Computed values

- FeSeO (space group P21/c): SOGGA formation energy -0.63 eV/atom
- Bi2BaS6 (space group #162): MACE-MPA-0 (machine-learned potential) formation energy -0.32 eV/atom
- MnFe7 (space group I4/mmm), +5.4% shear strain between [100] and [001]: PBEsol+DMFT long-time d-shell moment in the paramagnet (maximum over sites) 1.865 μB, instantaneous d-shell moment (maximum over sites) 2.645 μB
- Sn2VHfS8 (space group #156): LDA theoretical energy gap 0.00 eV
- Sn2Ag2Ca3As4 (space group #164), in the Ca3Ag2Sn2P4 lattice: r²SCAN+rVV10 density of states within about 0.4 eV of the Fermi energy 0.158 states/eV per atom
- Fe6GaGe (space group P-6m2), -3% biaxial strain in the (0001) plane: r²SCAN theoretical energy gap 0.00 eV
- WPtSe4 (space group #12): rVV10 average volume per atom 23.4 A^3/atom
- GaSc5N6 (space group #12): HSE06 average volume per atom 11.1 A^3/atom
- BrI (space group #63), -3% (001) biaxial strain: HSE06+D3 (remark: doubtful) hole eff. mass (directional harmonic avg.) 1.435 m₀
- SnAu (space group #123): PBEsol+SOC density of states within about 0.2 eV of the Fermi energy 0.441 states/eV per atom, mean Fermi speed 11.66 10⁵ m/s
- Al5Ti4Ir (space group #123): HSE06 formation energy -0.58 eV/atom
- CdLaCsSe3 (space group #63): PET-OMat-S (machine-learned potential) formation energy -1.44 eV/atom
- CuFeSbAsS6 (space group #146): r²SCAN-L density of states within about 0.2 eV of the Fermi energy 0.480 states/eV per atom, spin polarisation in the vicinity of the Fermi level -6.08 %, maximum site-projected spin moment 0.593 μB
- LiNiC2O6 (space group R-3): WC net magnetic moment μ 0.10 μ_B/atom
- Ni4Rh3PdAs2P2 (space group #42): r²SCAN density of states within about 0.4 eV of the Fermi energy 0.338 states/eV per atom
- BeTl2GeTe4 (space group Fmm2): HSE06 (remark: doubtful: it includes the strain energy of another functional's geometry) total energy with respect to the I-42m configuration with 100% unlike-atom pairs 21.87 meV/atom
- Ga3In5N8 (space group #21): PET-OMat-S (machine-learned potential) formation energy 0.19 eV/atom
- inverse spinel magnesium orthotitanate (space group #74), +3% (010) biaxial strain: HSE06 theoretical energy gap 4.01 eV
- Sn3Ga5 (space group #123): HSE06 (remark: doubtful: it relaxed to a cell whose proportions differ from the given one's by over 8%; without LO-TO splitting) highest Γ-point phonon frequency 137 cm⁻¹
- CuIn6Sb2 (space group P-62m), P-62m order with 42% unlike pairs: r²SCAN average volume per atom 26.4 A^3/atom
- C32H34N2O2S2 (space group #2), at p = 3 GPa: rVV10 (remark: without LO-TO splitting) highest Γ-point phonon frequency 3187 cm⁻¹
- InAg6V (space group #123): HSE06 (remark: not the ground state) lowest optical-branch frequency at the BZ center (negative for an imaginary mode) -58.86 cm⁻¹
- Co2ZrGe3 (space group #139), -3% (001) biaxial strain: r²SCAN density of states within about 0.4 eV of the Fermi energy 0.591 states/eV per atom, strain energy Es 21.50 meV/atom, average in-plane normal stress (+ tensile, − compressive) -7.273 GPa
- VAlMg2O6 (space group #146): r²SCAN average volume per atom 9.6 A^3/atom